Calculated properties

ZnIn5Se8 [F-43m] | r2SCAN+rVV10 | average QTAIM atomic volume of Zn: 16.3 Å³ | average QTAIM atomic volume of In: 18.2 Å³ | average QTAIM atomic volume of Se: 31.8 Å³